According to DFT (LDA), a sheet of tin monoxide has a valence band maximum below the vacuum level of 5.78 eV.
According to PW91, a sheet of AgBiP₂S₆ (on the lattice of AgP2BiSe6) (remark: doubtful: a control may not isolate what it is meant to, or may not be quite as described) has a valence band maximum below the vacuum level of 6.62 eV.
According to DFT-PBEsol, a sheet of Ge2SSe3 (on the lattice of Sn2SSe3) has a valence band maximum below the vacuum level of 6.29 eV.
At the DFT-PBE level, a sheet of lead sulfide shows a valence band maximum below the vacuum level of 4.49 eV.
According to DFT-PBEsol, a sheet of MoO₆W (-1% uniaxial strain in its plane, at right angles to a shortest lattice vector) (remark: doubtful) has a valence band maximum below the vacuum level of 8.50 eV.
At the HSEsol level, a sheet of Sc₂Se₂Te (+1.2% biaxial strain in its plane) shows a valence band maximum below the vacuum level of 6.30 eV.
At the hybrid DFT (HSE06) level, a sheet of molybdenum ditelluride (+0.5% biaxial strain in its plane) shows a valence band maximum below the vacuum level of 5.25 eV.
According to WC, a sheet of Sb₂SeTe₂ (-0.75% uniaxial strain along a shortest lattice vector) (remark: doubtful) has a valence band maximum below the vacuum level of 4.82 eV.
At the DFT (r2SCAN) level, a sheet of Pb₂SSe (remark: doubtful) shows a valence band maximum below the vacuum level of 4.56 eV.
At the vdW-DF2 level, a sheet of Sb4S3Se3 shows a valence band maximum below the vacuum level of 6.14 eV.
At the DFT-PBEsol level, a sheet of CdCl₄Mg (+1% uniaxial strain in its plane, at right angles to a shortest lattice vector) shows a valence band maximum below the vacuum level of 7.95 eV.
According to DFT-PBEsol, a sheet of MoS₅SeW₂ (remark: doubtful) has a valence band maximum below the vacuum level of 5.86 eV.
At the HSE06@PBE level, a sheet of Hf3S5Te (+6% biaxial strain in its plane) (remark: doubtful) shows a valence band maximum below the vacuum level of 6.76 eV.
At the HSE06@PBE level, a sheet of SSeSn (-1.5% uniaxial strain in its plane, at right angles to a shortest lattice vector) (remark: doubtful) shows a valence band maximum below the vacuum level of 6.76 eV.
According to HSE06@PBE, a sheet of indium(I) chloride has a valence band maximum below the vacuum level of 5.66 eV.
According to PBEsol+SOC, a sheet of AlAs₂B has a valence band maximum below the vacuum level of 5.15 eV.
At the DFT-PBE level, a sheet of GeSSe (+2% biaxial strain in its plane) (remark: doubtful) shows a valence band maximum below the vacuum level of 6.30 eV.
At the DFT-PBEsol level, a sheet of Ge₂S₃Se₅Sn₂ (-1.2% biaxial strain in its plane) (remark: doubtful) shows a valence band maximum below the vacuum level of 5.87 eV.
At the HSEsol level, a sheet of Br₄CaZn shows a valence band maximum below the vacuum level of 8.20 eV.
According to DFT-PBEsol, a sheet of MoNb₂S₄Se₂ (remark: doubtful) has a valence band maximum below the vacuum level of 5.92 eV.
At the DFT (LDA) level, a sheet of Br₂CuLi (+1% uniaxial strain in its plane, at right angles to a shortest lattice vector) (remark: doubtful: the reference from which the result counts may be unsound) shows a valence band maximum below the vacuum level of 5.67 eV.
At the SCAN level, a sheet of GeTaVS6 shows a valence band maximum below the vacuum level of 5.69 eV.
According to DFT (r2SCAN), a sheet of calcium chloride (+2.4% biaxial strain in its plane) has a valence band maximum below the vacuum level of 8.44 eV.
At the DFT (LDA) level, a sheet of GeSb2S4 (remark: doubtful) shows a valence band maximum below the vacuum level of 5.05 eV.